DFT results

F on O's site next to interstitial H in Si2N2O (Cmc21) (charge -1, spin 1/2, about Cs symmetry, nucleus: N with 3 Si at 1.71 to 1.81 Å, 1.81 Å from the atom with the most spin, mean of 2 alike) was studied in DD-PBE0 on HSE06 geometries (remark: this charge is never the stable one), where its ¹⁴N isotropic hyperfine coupling constant equals 5.23 MHz, its axial part b of the ¹⁴N hyperfine interaction (A∥ = a<sub>iso</sub> + 2b) equals 1.11 MHz, its ¹⁴N quadrupole coupling constant e²qQ/h equals -2.37 MHz and its spin-up minus spin-down electron count in the atom's Voronoi cell equals 0.026 electrons.

Within HSE06 hybrid DFT, the H<sub>i</sub>-H<sub>i</sub> associate in hexagonal BN (at the measured lattice, charge -1, spin 1/2, about C2h symmetry, nucleus: N with 3 B at 1.43 to 1.50 Å, 2.14 Å from the atom with the most spin, mean of 2 alike) (remark: this charge is never the stable one) is found to have a ¹⁴N isotropic hyperfine coupling constant of -0.69 MHz, an axial part b of the ¹⁴N hyperfine interaction (A∥ = a<sub>iso</sub> + 2b) of 0.86 MHz, a ¹⁴N quadrupole coupling constant e²qQ/h of -0.53 MHz, an asymmetry parameter of the electric-field-gradient (EFG) tensor of 0.20, a spin-up minus spin-down electron count in the atom's Voronoi cell of 0.010 electrons and an integrated p spin density inside the atomic PAW sphere of 0.003 electrons.

Within DD-PBE0 on HSE06 geometries, N on O's site next to interstitial H in monoclinic HfO2 (P21/c) (charge +1, spin 1/2, on the O site with 3 Hf at a mean 2.08 Å, about C1 symmetry, nucleus: N with 1 H at 1.03 Å and 3 Hf at 2.17 to 2.50 Å, part of the defect and with the most spin) (remark: this charge is never the stable one) is found to have a ¹⁴N isotropic hyperfine coupling constant of 22.9 MHz, an axial part b of the ¹⁴N hyperfine interaction (A∥ = a<sub>iso</sub> + 2b) of 36.3 MHz and a spin-up minus spin-down electron count in the atom's Voronoi cell of 0.709 electrons.

The Vac<sub>N</sub>-P<sub>Si</sub> associate in beta-Si<sub>3</sub>N<sub>4</sub> (charge +1, spin 1/2, on the N site with 3 Si at a mean 1.74 Å, about C1 symmetry, nucleus: N with 3 Si at 1.72 to 1.74 Å, 4.48 Å from the atom with the most spin) was studied in HSE06 hybrid DFT (remark: this charge is never the stable one), where its ¹⁴N isotropic hyperfine coupling constant equals 14.0 MHz, its axial part b of the ¹⁴N hyperfine interaction (A∥ = a<sub>iso</sub> + 2b) equals 3.25 MHz, its ¹⁴N quadrupole coupling constant e²qQ/h equals -2.13 MHz, its asymmetry parameter of the electric-field-gradient (EFG) tensor equals 0.15, its spin-up minus spin-down electron count in the atom's Voronoi cell equals 0.062 electrons and its net s-electron spin within the atom's projector augmented-wave sphere equals 0.005 electrons.

Fe<sub>i</sub> in wurtzite GaN (P6<sub>3</sub>mc) (charge +2, spin 2, about Cs symmetry, nucleus: N with 4 Ga at 1.97 to 2.00 Å, 2.45 Å from the atom with the most spin, mean of 2 alike) was studied in PBEsol on HSE06 geometries, where its ¹⁴N isotropic hyperfine coupling constant equals 4.66 MHz, its axial part b of the ¹⁴N hyperfine interaction (A∥ = a<sub>iso</sub> + 2b) equals 0.92 MHz, its ¹⁴N quadrupole coupling constant e²qQ/h equals -0.56 MHz and its spin-up minus spin-down electron count in the atom's Voronoi cell equals 0.062 electrons.

Within DD-PBE0 on HSE06 geometries, the N<sub>O</sub>-N<sub>O</sub> associate in wurtzite ZnO (charge +1, spin 1/2, about C1 symmetry, nucleus: N with 1 N at 1.18 Å and 2 Zn at 2.10 to 2.11 Å, part of the defect, 1.18 Å from the atom with the most spin) (remark: this charge is never the stable one) is found to have a ¹⁴N isotropic hyperfine coupling constant of 4.95 MHz, an axial part b of the ¹⁴N hyperfine interaction (A∥ = a<sub>iso</sub> + 2b) of 21.1 MHz, a ¹⁴N quadrupole coupling constant e²qQ/h of 4.92 MHz and a spin-up minus spin-down electron count in the atom's Voronoi cell of 0.350 electrons.

The N<sub>i</sub>-P<sub>Si</sub> associate in 4H-SiC (4H polytype, charge +1, spin 1/2, on the quasi-cubic site of Si, about C1 symmetry, nucleus: N with 1 C at 1.36 Å and 2 Si at 1.70 to 1.72 Å, part of the defect, 1.36 Å from the atom with the most spin) was studied in PBEsol on HSE06 geometries, where its ¹⁴N isotropic hyperfine coupling constant equals -2.34 MHz, its axial part b of the ¹⁴N hyperfine interaction (A∥ = a<sub>iso</sub> + 2b) equals 4.85 MHz, its ¹⁴N quadrupole coupling constant e²qQ/h equals -3.24 MHz and its spin-up minus spin-down electron count in the atom's Voronoi cell equals 0.082 electrons.

Within HSE06 hybrid DFT, the N<sub>O</sub>-Ge<sub>Si</sub> associate in α-quartz SiO<sub>2</sub> (P3<sub>2</sub>21) (charge +1, spin 1, about C1 symmetry, nucleus: N with 1 Si at 1.81 Å and 1 Ge at 1.90 Å, part of the defect and with the most spin) is found to have a ¹⁴N isotropic hyperfine coupling constant of 29.0 MHz, an axial part b of the ¹⁴N hyperfine interaction (A∥ = a<sub>iso</sub> + 2b) of -22.1 MHz, a ¹⁴N quadrupole coupling constant e²qQ/h of -4.15 MHz, an asymmetry parameter of the electric-field-gradient (EFG) tensor of 0.02, a spin-up minus spin-down electron count in the atom's Voronoi cell of 1.801 electrons and a net s-electron spin within the atom's projector augmented-wave sphere of 0.044 electrons.

N on O's site next to Zn on Ga's site in InGaZnO4 (P2/m) (Ga and Zn ordered in rows, charge +1, spin 1/2, on the O site with 2 Ga and 2 Zn at a mean 1.99 Å, about Cs symmetry, nucleus: N with 1 O at 1.35 Å, 1 Ga at 1.88 Å and 2 Zn at 2.18 to 2.20 Å, part of the defect and with the most spin) was studied in PBEsol on HSE06 geometries (remark: this charge is never the stable one), where its ¹⁴N isotropic hyperfine coupling constant equals 14.3 MHz, its axial part b of the ¹⁴N hyperfine interaction (A∥ = a<sub>iso</sub> + 2b) equals 24.8 MHz, its ¹⁴N quadrupole coupling constant e²qQ/h equals -4.44 MHz and its spin-up minus spin-down electron count in the atom's Voronoi cell equals 0.475 electrons.

As<sub>N</sub> in w-AlN (charge +2, spin 1, about Cs symmetry, nucleus: N with 4 Al at 1.85 to 1.90 Å, 3.02 Å from the atom with the most spin) was studied in DD-PBE0 on HSE06 geometries, where its ¹⁴N isotropic hyperfine coupling constant equals 3.57 MHz, its axial part b of the ¹⁴N hyperfine interaction (A∥ = a<sub>iso</sub> + 2b) equals 1.99 MHz, its ¹⁴N quadrupole coupling constant e²qQ/h equals 0.26 MHz and its spin-up minus spin-down electron count in the atom's Voronoi cell equals 0.072 electrons.